Computed values

pristine W(110), Cl atom (bonded to 3 W of the surface; one of 2 alike) of reacted TiCl4 (split into Cl2Ti (on W) and 2 × Cl (on W)), 0.88 nm⁻² coverage | r2SCAN ΔSCF on r2SCAN+rVV10 geometries (remark: its lab check passed, but had no case like this; other products may be lower) | binding energy Eb of the chlorine 2p3/2 level with respect to the Fermi energy after calibration to one experimental line 199.62 eV
hydroxyl-covered monoclinic HfO2(001) with a bridging OH density of 7.6 × 10¹⁴ cm⁻², Cl atom (in Cl4Ta; bonded to Ta; accepting an H bond from O) of the adsorbed product of the step O-H* + TaCl5 → O-TaCl4* + HCl, 0.95 nm⁻² coverage | r2SCAN ΔSCF on r2SCAN+rVV10 geometries (remark: its lab check passed, but had no case like this; the product may have lower forms) | EB(Cl 2p3/2) (adsorbate-free surface E_vac = 0, calibrated to one experimental line) 203.21 eV
silanol-terminated SiO2 (α-cristobalite, (101) face) with 4.9 single ≡Si–OH sites per nm², Cl atom (in Cl3H2HfO3Si; bonded to Si; one of 3 alike) of the adsorbed product of the step Hf-O-H* + SiCl4 → Hf-O-SiCl3* + HCl (earlier: HfCl4 binds at O-H and loses Cl as HCl, then H2O replaces the grafted group's Cl with OH, releasing HCl (three times)), 0.61 nm⁻² coverage | PBEsol ΔSCF on r2SCAN+rVV10 geometries (remark: its lab check passed, but had no case like this; the product may have lower forms) | EB(Cl 2p3/2) (adsorbate-free surface E_vac = 0, calibrated to one experimental line) 205.62 eV
pristine (010) facet of Pnma NiSi (smallest lattice constant b), Cl atom (bonded to Ta; Cl-Ta 2.35 Å) of intact adsorbed TaCl5, 0.89 nm⁻² coverage | PBEsol ΔSCF on r2SCAN+rVV10 geometries (remark: its lab check passed, but had no case like this; the thin slab distorts; the surface is metastable, as it has a lower form; at best metastable, as a reacted form is lower; a charge-transfer final state, so the main line may lie higher) | binding energy Eb of the chlorine 2p3/2 level with respect to the Fermi energy after calibration to one experimental line 198.18 eV
pristine Ir(111), Cl atom (in CH3Cl2Si; bonded to Si, and to Ir of the surface) of reacted SiMeCl3 (split into CH3Cl2Si (on Ir) and Cl (on Ir)), 0.98 nm⁻² coverage | r2SCAN ΔSCF on r2SCAN+rVV10 geometries (remark: its lab check passed, but had no case like this; other products may be lower) | binding energy Eb of the chlorine 2p3/2 level with respect to the Fermi energy after calibration to one experimental line 198.81 eV
pristine p(2×2)-reconstructed Si(100) with buckled dimers, Cl atom (bonded to Si; Cl-Si 2.08 Å; one of 4 alike) of intact adsorbed Si2Cl6, 0.85 nm⁻² coverage | r2SCAN ΔSCF on r2SCAN+rVV10 geometries (remark: its lab check passed, but had no case like this; at best metastable, as a reacted form is lower) | EB(Cl 2p3/2) (adsorbate-free surface E_vac = 0, calibrated to one experimental line) 204.30 eV
TiN(111) covered by 2/3 ML O + 1/3 ML OH, both on the N sites that continue the bulk lattice, Cl atom (bonded to Ti of the surface) of adsorbed atomic Cl, 1.08 nm⁻² coverage | RPBE ΔSCF on r2SCAN+rVV10 geometries (remark: its lab check passed, but had no case like this; an idealized termination; a bond of the surface opens; the hole is probably overscreened in this small cell) | binding energy Eb of the chlorine 2p3/2 level with respect to the Fermi energy after calibration to one experimental line 199.30 eV
bare RuAl(110), Cl atom (in Cl4W; bonded to W, and to 2 Ru of the surface) of reacted WCl6 (split into Cl4W (on Al and Ru) and 2 × Cl (on Al and Ru)), coverage 1.00 per nm² | RPBE ΔSCF on r2SCAN+rVV10 geometries (remark: its lab check passed, but had no case like this; other products may be lower) | binding energy Eb of the chlorine 2p3/2 level with respect to the Fermi energy after calibration to one experimental line 198.64 eV